Computed values

[rev-vdW-DF2] Si(100)-(2×1):H,NH2 (one of each per dimer, NH2 at the same end of every dimer in a row), band of the Si-N stretch of NH2 bonded to Si (mixed with the motion of the slab's own bonds; one mode per cell) at the reacting site after the step N-H* + MoO2Cl2 → N-MoO2Cl* + HCl, 1.2 nm² surface cell (remark: not checked against measurements; the product may have lower forms): infrared intensity per cell for polarization perpendicular to the surface = 0.9 km/mol
[DFT (PBEsol)] α-cristobalite SiO2(101) with 4.9 single silanols per nm², band of the Si-O stretch of O bonded to Hf and Si (one mode per cell) at the reacting site after the step O-H* + Hf(OMe)4 → O-Hf(OMe)3* + MeOH, 1.6 nm² cell (remark: not checked against measurements; the product may have lower forms): infrared intensity per cell for polarization perpendicular to the surface = 520 km/mol